CaAuBi₂(100) [I4/mmm] (11.7 Å film) was studied in r²SCAN, where its density of electronic states g(E) within roughly 0.2 eV on either side of the Fermi level equals 0.449 states/eV per atom.
A thin film exposing the (10-11) face of Mg₈Ag₆Sn (about 13 Å thick (on the ordered crystal's own axes), with Li for the outermost Ag) was studied in PBEsol, where its density of electronic states g(E) within roughly 0.2 eV on either side of the Fermi level equals 0.406 states/eV per atom.
Within r²SCAN, SrGeV₂O₈(100) [C2/m] (8.4 Å film) is found to have an E_vac − E_VBM of 6.7 eV.
The (010) surface of Y3RhNi [P21/m] (5.9 Å film) was studied in HSE06, where its calculated band gap equals 0.0 eV.
HfPd₅In₄(101) [P4/mmm] (9.7 Å film) was studied in HSE06, where its vacuum work function equals 4.5 eV.
Within PBEsol, HgZn₂SSe₂ [Cm] is found to have a m_e* of 0.06 m_e.
W substituting for Mo in Mo4GaS8 [F-43m] (6.25% W) was studied in PBEsol (remark: doubtful: the smearing may have much effect on the result), where its spin polarization near the Fermi level equals -3.40 %, its net magnetic moment of the simulation cell (spin only) equals 1.419 Bohr magnetons and its largest atomic spin magnetic moment equals 0.084 Bohr magnetons.
Within r²SCAN, a neutral Ta vacancy (site 3 of 5) in Ta5Nb3C2N2 [P3m1] (48-atom cell) is found to have a density of electronic states g(E) within roughly 0.4 eV on either side of the Fermi level of 0.385 states/eV per atom.
Mo₃Co₃Al₂(10-10) [R32] (8.0 Å film) was studied in HSE12s (remark: doubtful: it includes the strain energy of another functional's geometry), where its γ_surf equals 2.4 J/m².
Within PBEsol, a neutral Rh vacancy (V_Rh) in ScHfRhZn [F-43m] (32-atom cell) is found to have a density of electronic states g(E) within roughly 0.4 eV on either side of the Fermi level of 0.745 states/eV per atom.
BaCdO₂(001) [Pnma] (11.9 Å film) was studied in HSE06, where its calculated band gap equals 2.7 eV.
Within PET-OMat-S (machine-learned potential), CuNb2Se6 [C2/m] (remark: doubtful: it includes the strain energy of another functional's geometry) is found to have a formation energy of -0.6 eV/atom.
Within LDA, ordered BaSn₀.₅Ge₀.₅(010) [Amm2] (7.7 Å film) is found to have a density of electronic states g(E) within roughly 0.2 eV on either side of the Fermi level of 0.911 states/eV per atom.
A neutral O vacancy (site 1 of 6) in Al4GeSiO10 [Amm2] (48-atom cell, from the pure elements) was studied in HSE06, where its formation enthalpy equals 6.1 eV.
In-site Al (Al_In) in BaAg₃In₄ [P4/mmm] (25% Al) was studied in r²SCAN, where its a-axis length equals 4.619 Å, its lattice constant c equals 9.259 Å, its ⟨d_NN⟩ (dopant site, 4-fold coordination) equals 2.767 Å and its change in average atomic volume equals -4.120 %.
A neutral La vacancy (V_La) in LaAl₂C₂ [P-3m1] (30-atom cell) was studied in r²SCAN, where its average outward relaxation of the first-neighbor shell around the defect equals -0.023 Å and its maximum atomic displacement in the host lattice equals 0.095 Å.